When a 2D sheet of HgPBr (Cm) (3-layer) is calculated with PBE+D3(BJ), the mean density of states in a window of roughly ±0.2 eV centred on EF is 0.149 states/eV per atom.